Calculated properties

DD-PBE0 on HSE06 geometries run on 4H-carborundum, aluminum atom occupying a silicon lattice site complexed with interstitial oxygen, 4H polytype, charge 0, spin 1/2, on the quasi-cubic site of Si, about Cs symmetry, nucleus: Si with 4 C at 1.82 to 1.88 Å, 1.82 Å from the atom with the most spin, mean of 2 alike finished: site spin magnetisation (Voronoi-cell integration) = 0.007 electrons